Calculated properties

| crystal | space group | system | theory | result |
|---|---|---|---|---|
| MgSnCd2O4 | P4mm, tetragonal | pressure: 10 GPa | PBE | lattice constant a 3.895 Å; lattice constant c 6.861 Å; density 6.889 g/cm³; mean distance to the nearest neighbour 2.110 Å; shortest distance from Cd to its first shell of neighbours 2.300 Å; longest distance from Cd to its first shell of neighbours 2.300 Å |
| Ni3PdFe2Mn2 | Pmmm, orthorhombic | - | PBE | lattice constant a 3.545 Å; lattice constant b 3.774 Å; lattice constant c 7.458 Å; density 8.389 g/cm³; mean distance to the nearest neighbour 2.538 Å; shortest distance from Ni to its first shell of neighbours 2.509 Å |
| PbSiGe2 | P3m1, trigonal | - | PBEsol | lattice constant a 4.141 Å; lattice constant c 13.94 Å; density 6.104 g/cm³; mean distance to the nearest neighbour 2.498 Å; shortest distance from Si to its first shell of neighbours 2.396 Å; longest distance from Si to its first shell of neighbours 2.678 Å |
| Ga2InScO6 | R3, rhombohedral | - | PBE | lattice constant a 5.253 Å; lattice constant c 14.22 Å; density 5.794 g/cm³; mean distance to the nearest neighbour 2.001 Å |